compound & case & functional & remark & ¹⁷O quadrupolar coupling constant C_Q [MHz] & quadrupole asymmetry parameter η \\
\hline
amorphous phase of InGaZnO₄ (3 K/ps quench) & O atom (bonded to 1 In, 1 Ga and 1 Zn; to 2 Ga and 1 Zn without the defect; 1.90 Å from the defect) at an O vacancy (charge +2; the missing O was bonded to 1 In, 1 Ga and 2 Zn; nearest metals Zn at 2.1 Å, In at 2.2 Å, Zn at 2.3 Å, Ga at 2.6 Å and Ga at 3.6 Å) & DFT-r2SCAN & such values missed their lab check; a learned potential made the glass; includes a lasting rearrangement of the glass & 5.94 & 0.37 \\